Q: What does transition-state theory on ωB97M-V//r2SCAN+rVV10 give for the reaction MoF5* + H2 → MoHF4* + HF on methylated a-SiO<sub>2</sub> (SiOCH model, 2.8 Si-CH<sub>3</sub>/nm², 1.4 OH/nm²) after the reaction O-H* + MoF<sub>6</sub> → O-MoF<sub>5</sub>* + HF (1.45 nm² cell, gas at 10 Pa) (remark: not checked against measurements; one patch of a glass that a learned potential made; the slab may have a lower form)?
A: The Arrhenius activation energy of the reaction from the adsorbed state (250 °C) is 1.66 eV, the log10 of the rate constant of the reaction from the adsorbed state in s⁻¹ (250 °C) is -6.4, the log10 of the reverse rate constant in s⁻¹ (250 °C) is 3.4, the Arrhenius activation energy of desorption of the gaseous product (250 °C) is 0.43 eV, the log10 of the rate constant of desorption of the gaseous product in s⁻¹ (250 °C) is 11.7 and the log10 of the reaction probability per collision (250 °C) is -18.6.

Task: estimate the transition-state theory on rev-vdW-DF2//r2SCAN+rVV10 result for the reaction N-H* + Ru(EtCp)2 → N-Ru(EtCp)* + EtCpH (Ru(EtCp)2 = bis(ethylcyclopentadienyl)ruthenium) at a full inhibitor layer of benzotriazole (bound by benzotriazole + NH2* → C6H4N3* + NH3; 3.4 per nm²), less one molecule per cell, on amorphous Si<sub>3</sub>N<sub>4</sub> surface with 4.3 NH<sub>2</sub> nm⁻² and 4.3 NH nm⁻² (1.16 nm² cell, gas at 10 Pa) (remark: not checked against measurements; its edge-sharing tetrahedra may be unusually reactive; one patch of a glass that a learned potential made; the slab has a lower form; with estimated vibrations).
Answer: Arrhenius activation energy of the reaction from the adsorbed state (250 °C) 2.80 eV, log10 of the rate constant of the reaction from the adsorbed state in s⁻¹ (250 °C) -14.1, log10 of the reverse rate constant in s⁻¹ (250 °C) 6.1, Arrhenius activation energy of desorption of the gaseous product (250 °C) 0.66 eV, log10 of the rate constant of desorption of the gaseous product in s⁻¹ (250 °C) 12.1 and log10 of the reaction probability per collision (250 °C) -24.3

Q: What does transition-state theory on rev-vdW-DF2//r2SCAN+rVV10 give for the reaction HfCl4 → HfCl3* + Cl* at a full inhibitor layer of aniline (bound by aniline → C6H6N* + ½ H2; 3.9 per nm²) on Cu(100) (clean surface) (1.01 nm² cell, gas at 10 Pa) (remark: not checked against measurements; the inhibitors move aside, over an unknown barrier; the top may be a constrained point on the way into the layer; with estimated vibrations)?
A: The Arrhenius activation energy of the reaction from the adsorbed state (250 °C) is 0.82 eV, the log10 of the rate constant of the reaction from the adsorbed state in s⁻¹ (250 °C) is 5.0, the log10 of the reverse rate constant in s⁻¹ (250 °C) is 5.8 and the log10 of the forward rate per site in s⁻¹, ignoring the reverse reaction (250 °C) is -3.4.

Task: estimate the transition-state theory on r2SCAN+rVV10 result for the reaction Hf(MeCp)2Me(OMe) → C14H19HfO* + H* (by C-H scission; Hf(MeCp)2Me(OMe) = methoxo(methyl)bis(methylcyclopentadienyl)hafnium) at a full inhibitor layer of butylphosphonic acid (bound by BuPO3H2 → PC4H10O3* + ½ H2; 5.7 per nm²), less one molecule per cell, on Ru(0001) (clean surface) (1.57 nm² cell, gas at 10 Pa) (remark: not checked against measurements; a higher saddle may lie on the way; an unconfirmed saddle; the reference layer relaxed to a lower form; with estimated vibrations).
Answer: Arrhenius activation energy of the reaction from the adsorbed state (250 °C) 3.00 eV, log10 of the prefactor of the reaction from the adsorbed state in s⁻¹ (250 °C) 10.5, log10 of the rate constant of the reaction from the adsorbed state in s⁻¹ (250 °C) -18.4 and log10 of the reaction probability per collision (250 °C) -31.1

Q: What does transition-state theory on optB88-vdW//r2SCAN+rVV10 give for the reaction Mo(NtBu)2(NMe2)2 → C12H29MoN4* + H* (by C-H scission; Mo(NtBu)2(NMe2)2 = bis(tert-butylimido)bis(dimethylamido)molybdenum) on bare Mo(110) (1.54 nm² cell, gas at 10 Pa) (remark: r2SCAN+rVV10 missed its lab check on sticking probabilities; a lower path may exist; with estimated vibrations)?
A: The Arrhenius activation energy of the reaction from the adsorbed state (250 °C) is 0.77 eV, the log10 of the rate constant of the reaction from the adsorbed state in s⁻¹ (250 °C) is 6.3, the log10 of the reverse rate constant in s⁻¹ (250 °C) is -1.6 and the log10 of the reaction probability per collision (250 °C) is 0.0.

Task: estimate the transition-state theory on r2SCAN+rVV10 result for the reaction O-H* + HfCp(NMe2)3 → O-Hf(C5H5)(NMe2)2* + HNMe2 (HfCp(NMe2)3 = (cyclopentadienyl)tris(dimethylamido)hafnium) at a full inhibitor layer of 2,2,6,6-tetramethyl-3,5-heptanedione (enol) (bound by Hthd + OH* → C11H19O2* + H2O; 1.7 per nm²), less one molecule per cell, on amorphous HfO<sub>2</sub> film surface with an areal OH density of 6.7/nm² (1.19 nm² cell, gas at 10 Pa) (remark: not checked against measurements; one patch of a glass that a learned potential made; with estimated vibrations).
Answer: Arrhenius activation energy of the reaction from the adsorbed state (250 °C) 0.22 eV, log10 of the prefactor of the reaction from the adsorbed state in s⁻¹ (250 °C) 11.0, log10 of the rate constant of the reaction from the adsorbed state in s⁻¹ (250 °C) 8.8, log10 of the reverse rate constant in s⁻¹ (250 °C) 10.3 and log10 of the reaction probability per collision (250 °C) -0.6

Q: What does transition-state theory on rev-vdW-DF2//r2SCAN+rVV10 give for the reaction O-H* + MoO2(acac)2 → O-MoO2(acac)* + Hacac (MoO2(acac)2 = bis(acetylacetonato)dioxomolybdenum) on amorphous MoO<sub>3</sub> with an OH density of 4.1 nm⁻², as a model of native Mo oxide (1.46 nm² cell, gas at 10 Pa) (remark: this method missed its lab check on sticking probabilities; from a constrained structure, not a true saddle; one patch of a glass that a learned potential made; with estimated vibrations)?
A: The Arrhenius activation energy of the reaction from the adsorbed state (250 °C) is 1.63 eV, the log10 of the rate constant of the reaction from the adsorbed state in s⁻¹ (250 °C) is -4.6, the log10 of the reverse rate constant in s⁻¹ (250 °C) is 1.3 and the log10 of the reaction probability per collision (250 °C) is -9.6.

Q: What does transition-state theory on optB88-vdW//r2SCAN+rVV10 give for the reaction [C2H3O2]* + HfCl4 → Cl* + [C2H3O2]HfCl3* at a full inhibitor layer of acetic acid (bound by AcOH → C2H3O2* + ½ H2; 7.4 per nm²), less one molecule per cell, on bare W(110) (1.48 nm² cell, gas at 10 Pa) (remark: not checked against measurements; with estimated vibrations)?
A: The Arrhenius activation energy of the reaction from the adsorbed state (250 °C) is 1.23 eV, the log10 of the rate constant of the reaction from the adsorbed state in s⁻¹ (250 °C) is -0.5, the log10 of the reverse rate constant in s⁻¹ (250 °C) is 10.3 and the log10 of the forward rate per site in s⁻¹, ignoring the reverse reaction (250 °C) is -9.4.

Task: estimate the transition-state theory on rev-vdW-DF2//r2SCAN+rVV10 result for the reaction O-H* + Ru(EtCp)2 → O-Ru(EtCp)* + EtCpH (Ru(EtCp)2 = bis(ethylcyclopentadienyl)ruthenium) at a full inhibitor layer of bis(dimethylamino)dimethylsilane (bound by SiMe2(NMe2)2 + H* → SiC4H12N* + C2H7N; 2.3 per nm²), less one molecule per cell, on hydroxylated ZrO<sub>2</sub>(-111) in the monoclinic phase, with 4.5 bridging OH/nm² (1.33 nm² cell, gas at 10 Pa) (remark: not checked against measurements; with estimated vibrations).
Answer: Arrhenius activation energy of the reaction from the adsorbed state (250 °C) 2.59 eV, log10 of the rate constant of the reaction from the adsorbed state in s⁻¹ (250 °C) -12.4, log10 of the reverse rate constant in s⁻¹ (250 °C) 5.3 and log10 of the reaction probability per collision (250 °C) -22.1

Q: What does transition-state theory on HSE06-D3(BJ)//r2SCAN+rVV10 give for the reaction O-H* + Ru(tmm)(CO)3 → O-Ru(CO)3(tmm·H)* (Ru(tmm)(CO)3 = tricarbonyl(trimethylenemethane)ruthenium) at a full inhibitor layer of aniline (bound by aniline + OH* → C6H6N* + H2O; 4.2 per nm²) on Cu<sub>2</sub>O(100) with 5.6 bridging OH/nm² (model of native copper oxide) (1.43 nm² cell, gas at 10 Pa) (remark: not checked against measurements; from a constrained structure, not a true saddle; with estimated vibrations)?
A: The Arrhenius activation energy of the reaction from the adsorbed state (250 °C) is 4.47 eV, the log10 of the rate constant of the reaction from the adsorbed state in s⁻¹ (250 °C) is -30.2 and the log10 of the reaction probability per collision (250 °C) is -43.7.

Task: estimate the transition-state theory on r2SCAN+rVV10 result for the reaction [C2H3O2]* + Mo(MeCp)(CO)2(NO) → [C2H3O2]Mo(MeCp)(CO)(NO)* + CO (Mo(MeCp)(CO)2(NO) = dicarbonyl(methylcyclopentadienyl)(nitrosyl)molybdenum) at a full inhibitor layer of acetic acid (bound by AcOH + OH* → C2H3O2* + H2O; 5.4 per nm²), less one molecule per cell, on amorphous Al<sub>2</sub>O<sub>3</sub> film surface with an areal OH density of 7.2/nm² (1.11 nm² cell, gas at 10 Pa) (remark: not checked against measurements; an unconfirmed saddle; one patch of a glass that a learned potential made; the reference layer relaxed to a lower form; the slab has a lower form; with estimated vibrations).
Answer: Arrhenius activation energy of the reaction from the adsorbed state (250 °C) 1.85 eV, log10 of the prefactor of the reaction from the adsorbed state in s⁻¹ (250 °C) 12.9, log10 of the rate constant of the reaction from the adsorbed state in s⁻¹ (250 °C) -4.9, log10 of the reverse rate constant in s⁻¹ (250 °C) 6.9 and log10 of the reaction probability per collision (250 °C) -15.3

Task: estimate the transition-state theory on rev-vdW-DF2//r2SCAN+rVV10 result for the reaction O-H* + Hf(NMe2)4 → O-Hf(NMe2)3* + HNMe2 (Hf(NMe2)4 = tetrakis(dimethylamido)hafnium) at a full inhibitor layer of butanethiol (bound by BuSH + OH* → C4H9S* + H2O; 5.7 per nm²), less one molecule per cell, on wurtzite CoO(0001) with 5.7 bridging OH per nm² (a model of cobalt's native oxide) (1.40 nm² cell, gas at 10 Pa) (remark: not checked against measurements; from a constrained structure, not a true saddle; this method nearly closes the oxide's gap; with estimated vibrations).
Answer: Arrhenius activation energy of the reaction from the adsorbed state (250 °C) 3.82 eV, log10 of the rate constant of the reaction from the adsorbed state in s⁻¹ (250 °C) -26.9 and log10 of the reaction probability per collision (250 °C) -42.6